NiAs-type titanium monotelluride, under 4.5 GPa; DFT (LDA); average DOS within approximately ±0.2 eV of the Fermi level: 0.662 states/eV per atom; avg. Fermi velocity vF: 2.099 10⁵ m/s
CoSCl (C2/m); r2SCAN+rVV10; computed minimum vertical band gap: 1.209 eV
RuCl2F6 (R-3); r2SCAN+D3(BJ); net magnetization: 0.22 Bohr magnetons per atom
manganese carbodiimide (P-6m2); AM05; largest on-site spin moment: 4.282 Bohr magnetons
HfZrN2 (P-6m2); MACE-MPA-0 (machine-learned potential); average volume per atom: 12.0 Å³ per atom
Sc8AsP3Te4 (R-3m); PET-OMAD-S (machine-learned potential); average volume per atom: 21.4 Å³ per atom
TaTiMoPd (P4mm), strained +4.5% in shear between [100] and [001]; WC; average DOS within approximately ±0.2 eV of the Fermi level: 0.797 states/eV per atom; avg. Fermi velocity vF: 3.374 10⁵ m/s
InAl4P2As3 (I-4m2); DFT (LDA); stiffness matrix element C33: 112.2 GPa; stiffness matrix element C44: 52.50 GPa; Poisson's ratio (Voigt–Reuss–Hill average): 0.273; Vickers hardness (empirical model): 6.207 GPa; aggregate compressional wave velocity VP: 5.886 km s⁻¹; S-wave velocity of the polycrystalline material: 3.292 km s⁻¹
PtHg7 (Fm-3m); DFT (PBEsol); average volume per atom: 20.7 Å³ per atom
sulfuryl chloride (Fdd2), under 4 GPa; HSE06+D3; a: 9.568 angstrom; cell parameter along the b axis: 13.84 angstrom; c-axis lattice parameter: 5.349 angstrom; ρ_calc: 2.531 g/cc; average nearest-neighbour interatomic distance: 1.629 angstrom; shortest O–neighbor distance in the first coordination shell: 1.406 angstrom
bismuth tantalate (I4_1/amd); DFT (PBEsol); directionally averaged hole effective mass (harmonic mean): 0.740 m₀; polycrystalline shear modulus in the Voigt-Reuss-Hill approximation: 34.18 GPa; VRH Young's modulus: 93.93 GPa; stiffness matrix element C11: 211.3 GPa; stiffness matrix element C12: 58.29 GPa
In2Ti2O7 (C2/m), (001) biaxial strain, ε = +1%; DFT (r2SCAN); computed minimum vertical band gap: 3.709 eV